Calculated properties

When tetragonal hafnium germanide (Hf3Ge2) (space group P4/mbm) is calculated with MN15-L, the N(E) within ~0.4 eV of EF is 0.630 states/eV per atom.
We ran DFT (r2SCAN) on orthorhombic Zr3Ga5 intermetallic (space group Cmcm) and found that its N(E) within ~0.4 eV of EF is 0.350 states/eV per atom.
We ran HSE03 on neutral antisite Cr on the Mg sublattice (next to 1 Cr, 1 Ga and 10 Mg) in hexagonal Mg14CrGa intermetallic (space group P-6m2) (32 atoms per supercell) and found that its N(E) within ~0.4 eV of EF is 0.335 states/eV per atom, its spin polarization near EF is -7.14 %, its total magnetization of the cell is 12.99 μB and its largest local magnetic moment (spin contribution) is 4.342 μB.
We ran rVV10 on a Sc dopant on a Sr site (site 3 of 4) in monoclinic ordered Sr0.7Ca0.3 (space group C2/m) (14.3% Sc-doped) and found that its N(E) within ~0.4 eV of EF is 1.566 states/eV per atom.
When Al substituting for In in Cr2InSe4 (space group I41/amd) (1 in 4) is calculated with DFT (PBEsol), the N(E) within ~0.4 eV of EF is 0.377 states/eV per atom, the spin polarization near EF is 33.41 %, the total magnetization of the cell is 25.82 μB and the largest local magnetic moment (spin contribution) is 3.076 μB.
When a Se dopant on a F site (site 2 of 3) in orthorhombic barium fluoride (Ba2F5) (space group Ibam) (site fraction 1/20) is calculated with vdW-DF2 (remark: doubtful: the average over energy may be far from the value at the Fermi level itself, and can even change the other way), the N(E) within ~0.4 eV of EF is 0.101 states/eV per atom.
We ran BLYP on a neutral missing Ba atom (14-fold site) in monoclinic barium silver oxide (Ba4Ag2O) (space group P21/m) (28 atoms per supercell) and found that its N(E) within ~0.4 eV of EF is 0.647 states/eV per atom.
We ran DFT (r2SCAN) on orthorhombic manganese iron germanide (MnFeGe) (space group Cmcm) (remark: doubtful: this method may have relaxed the cell to another structure than the given one) and found that its N(E) within ~0.4 eV of EF is 0.484 states/eV per atom, its spin polarization near EF is -10.91 % and its largest local magnetic moment (spin contribution) is 3.484 μB.
When YCu2Zn3 (space group P6/mmm) is calculated with WC, the N(E) within ~0.4 eV of EF is 0.458 states/eV per atom.
When a neutral Ti-on-Zr antisite in Zr2Ti3N5 (space group Immm) (50-atom cell) is calculated with r2SCAN+SOC, the N(E) within ~0.4 eV of EF is 0.426 states/eV per atom.
When a Cl dopant on a C site (next to 3 Mo and 3 Zr) in triclinic zirconium molybdenum carbide (Zr2Mo2C3) (space group P-1) (site fraction 1/15) is calculated with DFT-LDA, the N(E) within ~0.4 eV of EF is 0.445 states/eV per atom.
When neutral antisite Sn on the Cu sublattice (site 1 of 3) in triclinic AuCuSn2 intermetallic (space group P1) (24 atoms per supercell) is calculated with DFT (r2SCAN), the N(E) within ~0.4 eV of EF is 0.367 states/eV per atom.
We ran DFT (r2SCAN) on monoclinic Sc4AsPSe2 (space group P2/m) and found that its N(E) within ~0.4 eV of EF is 0.400 states/eV per atom and its excess enthalpy over a mechanical mixture of R-3m Sc2AsSe and R-3m Sc2PSe is 2.062 meV atom⁻¹.
We ran DFT (r2SCAN) on a neutral missing Se atom (site 2 of 3) in monoclinic palladium niobium selenide (PdNb2Se6) (space group C2/m) (27 atoms per supercell) and found that its N(E) within ~0.4 eV of EF is 0.235 states/eV per atom.
When tetragonal HfPd5In4 intermetallic (space group P4/mmm) is calculated with MS1, the N(E) within ~0.4 eV of EF is 0.362 states/eV per atom.
When trigonal zirconium copper aluminum silicide (Zr3CuAl3Si2) (space group P31m) is calculated with hybrid DFT (HSE06), the N(E) within ~0.4 eV of EF is 0.268 states/eV per atom.
We ran SCAN+rVV10 on neutral antisite Cu on the Au sublattice (site 3 of 3) in monoclinic Ca6Au5Cu intermetallic (space group C2/m) (36 atoms per supercell) and found that its N(E) within ~0.4 eV of EF is 0.623 states/eV per atom.
We ran hybrid DFT (HSE06) on an Y dopant on a La site in tetragonal CaLa2Pd3 intermetallic (space group P4/mmm) (site fraction 1/8) and found that its N(E) within ~0.4 eV of EF is 0.502 states/eV per atom.
When a Ce dopant on a La site in tetragonal CaLa2Cu3 intermetallic (space group P4/mmm) (site fraction 1/8) is calculated with rMS-RPBEl, the N(E) within ~0.4 eV of EF is 1.053 states/eV per atom.
When neutral antisite Al on the In sublattice (site 2 of 4) in monoclinic In2Al2N3As (space group Pm) (32 atoms per supercell) is calculated with r2SCAN+D3(BJ)-ATM, the N(E) within ~0.4 eV of EF is 0.104 states/eV per atom.
When Rh substituting for Si in Hf2Si (space group I4/mcm) (1 in 8) is calculated with DFT (PBEsol), the N(E) within ~0.4 eV of EF is 0.667 states/eV per atom.
When Sc2Cu3Ga (space group R-3m) is calculated with WC, the N(E) within ~0.4 eV of EF is 0.846 states/eV per atom.
When Y2RhSi2 (space group C2/m) is calculated with DFT (PBEsol), the N(E) within ~0.4 eV of EF is 0.637 states/eV per atom.
We ran hybrid DFT (HSE06) on neutral antisite W on the Ru sublattice in hexagonal W2Ru3Ir3 intermetallic (space group P-6m2) (24 atoms per supercell) and found that its N(E) within ~0.4 eV of EF is 0.431 states/eV per atom.
When a Ba dopant on a Sr site in orthorhombic Sr2Mg5In3 intermetallic (space group C222) (site fraction 1/6) is calculated with DFT (r2SCAN), the N(E) within ~0.4 eV of EF is 0.447 states/eV per atom.
We ran DFT (PBEsol) on a neutral O interstitial in Hf4GaSnN2 (space group P-6m2) (32-atom cell) and found that its N(E) within ~0.4 eV of EF is 0.337 states/eV per atom.
We ran hybrid DFT (HSE06) on a Fe dopant on a Mo site (next to 6 Al and 8 Mo) in tetragonal Mo4Al3 intermetallic (space group I4/mmm) (site fraction 1/20) and found that its N(E) within ~0.4 eV of EF is 0.398 states/eV per atom.
We ran DFT (PBEsol) on a neutral missing Rh atom (14-fold site) in tetragonal MgMn2Rh3 intermetallic (space group P4/mmm) (24 atoms per supercell) and found that its N(E) within ~0.4 eV of EF is 0.961 states/eV per atom, its spin polarization near EF is 51.01 %, its total magnetization of the cell is 29.68 μB and its largest local magnetic moment (spin contribution) is 3.291 μB.
We ran LAK on LaTi2O6 (space group I-42m) and found that its N(E) within ~0.4 eV of EF is 0.493 states/eV per atom.
We ran SG4 on a Lu dopant on an Y site (next to 6 Te) in orthorhombic yttrium platinum telluride (Y5PtTe4) (space group Fmmm) (site fraction 1/15) and found that its N(E) within ~0.4 eV of EF is 0.591 states/eV per atom.
When a neutral missing Al atom (10-fold site) in monoclinic CaNi4Al8 intermetallic (space group C2/m) (26 atoms per supercell) is calculated with vdW-DF3-opt2, the N(E) within ~0.4 eV of EF is 0.429 states/eV per atom.
We ran DFT-LDA on a Zn dopant on a Pt site in tetragonal La2ScPt2 intermetallic (space group P4/mbm) (site fraction 1/12) and found that its N(E) within ~0.4 eV of EF is 1.118 states/eV per atom.